Calculated properties

LaCoC (space group P21/c), (010) surface, 12.5 Å film by HSE12s+SOC (remark: doubtful: it includes the strain energy of another functional's geometry) => surface energy per unit area 1.1 J m-2
PdAuIn4 (space group P4/mmm), (101) surface, 7.4 Å film by r2SCAN+D3(BJ)-ATM => surface energy per unit area 0.9 J m-2
Pt3Ni4(010) surface (space group Immm, no. 71), 8.9 Å slab by WC (remark: doubtful: it includes the strain energy of another functional's geometry) => surface energy per unit area 2.7 J m-2
PtNiCu3(010) surface (space group Imm2, no. 44), 3.5 Å slab by PBEsol+SOC (remark: doubtful: it includes the strain energy of another functional's geometry) => surface energy per unit area 2.0 J m-2
Ag2GaBS4 (space group I-4), (100) surface, 13.7 Å film by r2SCAN => surface energy per unit area 0.7 J m-2
WInO4(010) surface (space group Cmmm, no. 65), 10.5 Å slab by PBEsol => surface energy per unit area 0.7 J m-2
CuAlGe(110) surface (space group F-43m, no. 216), 8.1 Å slab by TM (remark: doubtful: it includes the strain energy of another functional's geometry) => surface energy per unit area 1.2 J m-2
V2Fe3Si(10-10) surface (space group P63/mmc, no. 194), 8.0 Å slab by r2SCAN (remark: doubtful) => surface energy per unit area 2.6 J m-2